First-principles data

- Ga3In2Sb5 (R3m): PET-MAD-S 1.6 (machine-learned potential) cell volume per atom 31.4 Å^3/atom
- HfNi2Sc (Cmmm): HSE06 cell volume per atom 15.8 Å^3/atom
- BiNbZr (I4/mmm): r²SCAN+SOC cell volume per atom 22.4 Å^3/atom
- CdS3Zn2 (R3m): AM05+U cell volume per atom 20.9 Å^3/atom
- BaPdSr3 (I4mm): HSE06 cell volume per atom 48.6 Å^3/atom
- AlAu4Hf (Cmmm): PBEsol cell volume per atom 17.1 Å^3/atom
- PbTi2 (Cmcm): MACE-MPA-0 (machine-learned potential) cell volume per atom 19.2 Å^3/atom
- LiZr5 (P4/mmm): r2SCAN cell volume per atom 22.4 Å^3/atom
- AlGaN4Y2 (I-4): PBEsol cell volume per atom 12.8 Å^3/atom
- VIrSb (F-43m), at 2.5 GPa: HSE06 cell volume per atom 18.3 Å^3/atom
- Hg4MgSTe4 (Imm2), uniaxial strain ε = -3% along [001]: MACE-MPA-0 (machine-learned potential) cell volume per atom 34.1 Å^3/atom
- BiOS (I4/mmm): HSE06 cell volume per atom 18.8 Å^3/atom